{"compound": "ScWB3", "space_group": "Cmcm", "method": "r2SCAN", "crystallographic density Dx [g/cc]": 8.74, "energy above the lowest-energy combination of other phases [meV/atom]": 38, "cohesive energy Ec [eV/atom]": 6.83, "Fermi-level density of states [per eV per atom]": 0.16}
{"compound": "AuK₅As₂", "space_group": "P6₃/mmc", "method": "r2SCAN+rVV10", "crystallographic density Dx [g/cc]": 3.36, "energy above the lowest-energy combination of other phases [meV/atom]": -15, "cohesive energy Ec [eV/atom]": 2.37}
{"compound": "Rh₃Sr₂Ge", "space_group": "R3̄m", "method": "r2SCAN", "crystallographic density Dx [g/cc]": 8.11, "energy above the lowest-energy combination of other phases [meV/atom]": 9, "cohesive energy Ec [eV/atom]": 4.49, "Fermi-level density of states [per eV per atom]": 0.49}
{"compound": "RhNi₁₅Si₈O₃₂", "space_group": "P1̄", "method": "r2SCAN+U", "crystallographic density Dx [g/cc]": 5.41, "energy above the lowest-energy combination of other phases [meV/atom]": 31}
{"compound": "InTi₅₃C₂₇N₂₇", "space_group": "P1", "method": "r2SCAN", "crystallographic density Dx [g/cc]": 5.23, "energy above the lowest-energy combination of other phases [meV/atom]": 44, "cohesive energy Ec [eV/atom]": 6.86, "Fermi-level density of states [per eV per atom]": 0.31}
{"compound": "Ga₇Fe₈MnTe₈O₄₈", "space_group": "C2", "method": "HSE06", "crystallographic density Dx [g/cc]": 6.08, "energy above the lowest-energy combination of other phases [meV/atom]": 76}
{"compound": "Ga₇BSe₂₀", "space_group": "Cm", "method": "rev-vdW-DF2", "crystallographic density Dx [g/cc]": 5.03, "energy above the lowest-energy combination of other phases [meV/atom]": 34}
{"compound": "Ti2Ta2In", "space_group": "I4/mmm", "method": "r2SCAN", "crystallographic density Dx [g/cc]": 10.44, "energy above the lowest-energy combination of other phases [meV/atom]": -2, "cohesive energy Ec [eV/atom]": 5.69, "Fermi-level density of states [per eV per atom]": 0.91}
{"compound": "Zr8Mo15O60(SO4)", "space_group": "Cm", "method": "rev-vdW-DF2", "crystallographic density Dx [g/cc]": 3.74, "energy above the lowest-energy combination of other phases [meV/atom]": 15}
{"compound": "Ca2AgGaTe4", "space_group": "I-42m", "method": "r2SCAN+rVV10", "crystallographic density Dx [g/cc]": 4.35, "energy above the lowest-energy combination of other phases [meV/atom]": 229, "cohesive energy Ec [eV/atom]": 3.47}
{"compound": "Bi₈Ni₈Pr₇La", "space_group": "F4̄3m", "method": "HSE06", "crystallographic density Dx [g/cc]": 9.31, "energy above the lowest-energy combination of other phases [meV/atom]": 2}
{"compound": "antiperovskite La3InN", "space_group": "Pm-3m", "method": "r2SCAN+rVV10", "crystallographic density Dx [g/cc]": 6.76, "energy above the lowest-energy combination of other phases [meV/atom]": -75, "cohesive energy Ec [eV/atom]": 5.09, "Fermi-level density of states [per eV per atom]": 0.44, "experiment": "density 6.821 g/cm³ (cubic, calculated from X-ray lattice parameter)"}